Computed values

1. BCSc2Ta (C2): PET-OMat-S (machine-learned potential) average volume per atom 15.5 Å³ per atom
2. F6FrMnRb (F-43m): r2SCAN average volume per atom 19.4 Å³ per atom
3. Ru3Rh (Imm2), (100) surface, 8.1 Å film: MACE-MPA-0 (machine-learned potential) specific surface energy 3.02 J m⁻²
4. As3Mo3Rb2 (P-6m2), Cs(Rb) center (site 1 of 2), 1 in 8: r2SCAN substitution energy E_sub -0.09 eV
5. Ag7Cu2(10-11) (R-3), 8.3 Å film: vdW-DF2 WF 4.27 eV
6. NbCo2B2 (Cmc21), (010) surface, 14.2 Å film: r2SCAN specific surface energy 3.28 J m⁻²
7. Nb3TaW8 (Cm): PBEsol average DOS within approximately ±0.4 eV of the Fermi level 0.453 states/eV per atom, shear modulus (VRH average) 121.9 GPa, Young's modulus E in the Hill approximation 318.7 GPa, highest Γ-point phonon frequency of the simulation cell 263.1 1/cm, energy relative to the composition-weighted average of TaW2 and NbW2 in their Cmcm forms 0.314 meV atom⁻¹, Poisson's ratio (Hill) 0.308
8. K2O4PTl (Imm2): PBEsol (remark: without LO-TO splitting) highest Γ-point phonon frequency 992 1/cm
9. RhSbZn (F-43m), Bi(Sb) center, 1 in 8: r2SCAN a 6.098 Å, ⟨d⟩ from the doped site to its 4 NNs 2.722 Å, relative change in volume per atom 1.075 %
10. Al3Cu3Ir2(11-20) (P3m1), 4.2 Å film: r2SCAN specific surface energy 1.69 J m⁻²
11. Al3Cu4Ir3 (P2/m): r2SCAN+SOC average DOS within approximately ±0.2 eV of the Fermi level 0.463 states/eV per atom
12. Al3Hf3PdRh2(10-10) (P-62m), 12.3 Å film: PBEsol WF 4.14 eV
13. ZnIn6SiN8 (P-42m), Sb substituting for Si, 1 in 4: r2SCAN (remark: doubtful) substitution energy E_sub 4.18 eV
14. NiCu7Zn4 (P-1), Pt substituting for Cu (next to 7 Cu, 2 Ni and 3 Zn), 1 in 14: HSE12s average DOS within approximately ±0.4 eV of the Fermi level 0.248 states/eV per atom
15. Co2N, slab cut parallel to the (100) plane, about 8 Å thick, with Ir for the outermost Co: PBEsol average DOS within approximately ±0.2 eV of the Fermi level 0.897 states/eV per atom
16. Sn2GeSi9 (Pmm2), neutral Si-on-Ge antisite, 48-atom cell, from the pure elements: HSE06 (remark: doubtful: it includes the strain energy of another functional's geometry) defect formation enthalpy ΔHf -0.01 eV
17. Cd5HgSe6 (R3): HSE06 calculated widest band gap in the vicinity of the Fermi level 1.236 eV, calculated energy gap between occupied and unoccupied states 1.236 eV
18. D019 Fe3Ga (P6_3/mmc): HSE06 average DOS within approximately ±0.4 eV of the Fermi level 0.391 states/eV per atom, spin polarization near the Fermi level -44.33 %, maximum local spin moment 2.866 Bohr magnetons [observed: Fe3Ga (Fm-3m): ordered moment = 2.18 μB (for Fe, 298 K, site D)]
19. Cr2NbW2 (Cm): r2SCAN ρ 12.86 g/cc, mean nearest-neighbour distance 2.604 Å, a 12.68 Å, lattice parameter b 4.354 Å, cell length c 5.326 Å, conventional unit cell angle β 97.73 deg
20. CuTe3TiTl(010) (P2_1/m), 3.9 Å film: r2SCAN electron affinity (EA) 4.42 eV
21. Ti5V7(10-10) (P-3m1), 8.6 Å film: PET-OMat-S (machine-learned potential) specific surface energy 1.90 J m⁻²
22. CoMnP6 (C2/m): r2SCAN a 10.99 Å, lattice parameter b 7.777 Å, cell length c 7.844 Å
23. Mo2V3W3 (Immm): vdW-DF3-opt2 average DOS within approximately ±0.2 eV of the Fermi level 0.555 states/eV per atom
24. Ti5Ir3 (P4/mmm), Mg substituting for Ti (site 3 of 3), 1 in 20: OFR2 average DOS within approximately ±0.4 eV of the Fermi level 0.764 states/eV per atom
25. GaAlS3 (Cmc21), sheet, 1 layer: LDA me* 0.33 m0
26. Rh2Sc7Se2, slab cut parallel to the (010) plane, about 14 Å thick (on the ordered crystal's own axes), with Ru for the outermost Rh: PBEsol WF 3.89 eV
27. BaNb2O6(110) (C2/m), 10.8 Å film: MACE-MPA-0 (machine-learned potential) specific surface energy 0.48 J m⁻²
28. NaNi11Pt4 (Amm2), close pair: r2SCAN average DOS within approximately ±0.4 eV of the Fermi level 1.010 states/eV per atom, spin polarization near the Fermi level -69.13 %, net spin magnetic moment per cell 20.75 Bohr magnetons, maximum local spin moment 0.972 Bohr magnetons, pair interaction energy E_int (negative values indicate attraction) -0.348 eV
29. AuCu2S4Sb (I-42m), Mg(Au) center, 1 in 4: MS-PBEl (remark: doubtful: it includes the strain energy of another functional's geometry) substitution energy E_sub -2.96 eV
30. Ir3Sn (P4/mmm): r2SCAN average DOS within approximately ±0.4 eV of the Fermi level 0.947 states/eV per atom
31. CaGa5Ru2 (C2/m): PBEsol average DOS within approximately ±0.4 eV of the Fermi level 0.452 states/eV per atom
32. Al4NiPtRu2 (R-3m): r2SCAN a 4.192 Å, cell length c 20.57 Å